compound	space group	system	theory	remark	result
TaAs	#109	free-standing (112) slab, 0.67 nm thick,, asymmetric slab of 6 atomic layers, Ta-terminated top surface	r²SCAN	this method missed its lab check on elements' work functions; magnetic here, unlike the bulk, perhaps spuriously	WF (avg. of top and bottom faces) 4.35 eV
Au	#225	free-standing (100) slab, 3.1 nm thick,, thickness of 15 atomic planes	PBEsol on rescaled r²SCAN geometries	this method missed its lab check on elements' work functions	work function 5.19 eV
Ta(110) substrate with a pseudomorphic Ni coating	-	1 monolayer	r²SCAN+rVV10	-	work function Φ 4.12 eV; d_min between first-ML atoms and substrate Ta 2.45 Å; Bader charge per atom in the first layer -0.45 e; unsigned Hirshfeld spin moment per atom in the outermost layer 0.00 μ_B; surface d-band center vs. EF, top layer -1.32 eV
Ru	P63/mmc	free-standing 1.88 nm thick (10-10) film, 16 atomic layers, both faces Ru-terminated and cut 0.78 Å above the next layer	PBEsol on rescaled r²SCAN geometries	this method missed its lab check on elements' work functions	work function 4.90 eV
adsorbed CN on the Ru/Si-terminated (110) surface of CsCl-type RuSi	-	in-plane cell area 0.97 nm²	rev-vdW-DF2	the surface itself rearranges; at best metastable in rev-vdW-DF2	Φ at 12.3 adsorbates per nm² 9.24 eV; average net Bader charge on each adsorbate at 12.3 nm^-2 -0.69 e
pseudomorphically strained Pd thin film on an adsorbate-free cubic TaN(100) substrate	-	2-ML overlayer	r²SCAN+rVV10	includes a change of the substrate itself; a form with a torn or sheared substrate is lower; a soft, vacancy-free slab, unlike the real crystal; the slab's layers can slide, which moves energies by 0.2 eV	work function Φ 5.06 eV; d_min between first-ML atoms and substrate N 2.18 Å; Bader charge per atom in the first layer -0.28 e; unsigned Hirshfeld spin moment per atom in the outermost layer 0.00 μ_B; surface d-band center vs. EF, top layer -1.34 eV
adlayer of cod on Si-terminated PtSi(011) (axes b < a < c)	-	1.58 nm² cell, cod: 1,5-cyclooctadiene	rev-vdW-DF2	-	Φ at 0.6 adsorbates per nm² 4.67 eV; average net Bader charge on each adsorbate at 0.6 nm^-2 -1.08 e; Φ at 1.9 adsorbates per nm² 4.26 eV; average net Bader charge on each adsorbate at 1.9 nm^-2 -1.12 e; Φ at 2.5 adsorbates per nm² 4.13 eV; average net Bader charge on each adsorbate at 2.5 nm^-2 -1.13 e
NO adlayer on Si-terminated TaSi2(10-12)	-	in-plane cell area 1.53 nm²	rev-vdW-DF2	the surface itself rearranges; at best metastable in rev-vdW-DF2; a forced packing, past saturation	Φ at 10.5 adsorbates per nm² 5.92 eV; average net Bader charge on each adsorbate at 10.5 nm^-2 -1.43 e
V(100) substrate with a pseudomorphic Hf coating	-	1 monolayer	r²SCAN+rVV10	the slab's magnetism may be an artefact	work function Φ 4.22 eV; min. distance, first deposited layer to substrate vanadium atoms 2.76 Å; Bader charge per atom in the first layer 0.06 e; unsigned Hirshfeld spin moment per atom in the outermost layer 0.50 μ_B; surface d-band center vs. EF, top layer 1.69 eV
MoSi2	#139	free-standing (001) slab, 1.17 nm thick,, 9 atomic layers, Si termination top and bottom, bulk-truncated d12(Si–Mo) = 1.29 Å, ordered H adatoms (9.7 nm⁻²) on the top face only	PBEsol on rescaled r²SCAN geometries	this method missed its lab check on elements' work functions	WF (avg. of top and bottom faces) 4.66 eV
an adlayer of Cp on Pt(111)	-	1.69 nm² cell	rev-vdW-DF2	-	Φ at 2.4 adsorbates per nm² 3.76 eV; average net Bader charge on each adsorbate at 2.4 nm^-2 -0.02 e; Φ at 3.0 adsorbates per nm² 3.68 eV; average net Bader charge on each adsorbate at 3.0 nm^-2 -0.05 e; Φ at 4.1 adsorbates per nm² 3.97 eV; average net Bader charge on each adsorbate at 4.1 nm^-2 -0.10 e
Ta(100) substrate with a pseudomorphic Pd coating	-	2-ML overlayer	r²SCAN+rVV10	-	work function Φ 4.57 eV; d_min between first-ML atoms and substrate Ta 2.66 Å; Bader charge per atom in the first layer -0.72 e; unsigned Hirshfeld spin moment per atom in the outermost layer 0.00 μ_B; surface d-band center vs. EF, top layer -1.76 eV
isolated Sb atom on free-standing Stone-Wales-defected graphene	-	as-landed position, N_sheet = 72 with PBC	r²SCAN+rVV10	-	electron work function at the surface on the atom's side 4.14 eV
C2H5 adlayer on the Ni(111) surface	-	in-plane cell area 0.85 nm²	rev-vdW-DF2	-	Φ at 1.2 adsorbates per nm² 4.70 eV; average net Bader charge on each adsorbate at 1.2 nm^-2 -0.25 e; Φ at 2.4 adsorbates per nm² 4.25 eV; average net Bader charge on each adsorbate at 2.4 nm^-2 -0.28 e; Φ at 3.5 adsorbates per nm² 3.91 eV; average net Bader charge on each adsorbate at 3.5 nm^-2 -0.30 e
an adlayer of atomic Al on Ir(211)	-	1.09 nm² cell	rev-vdW-DF2	-	Φ at 7.3 adsorbates per nm² 4.55 eV; average net Bader charge on each adsorbate at 7.3 nm^-2 1.40 e; Φ at 11.0 adsorbates per nm² 4.46 eV; average net Bader charge on each adsorbate at 11.0 nm^-2 1.29 e; Φ at 14.6 adsorbates per nm² 4.51 eV; average net Bader charge on each adsorbate at 14.6 nm^-2 1.11 e
SiF adlayer on the Rh(211) surface	-	in-plane cell area 1.07 nm²	rev-vdW-DF2	the surface itself rearranges	Φ at 12.2 adsorbates per nm² 6.56 eV; average net Bader charge on each adsorbate at 12.2 nm^-2 0.68 e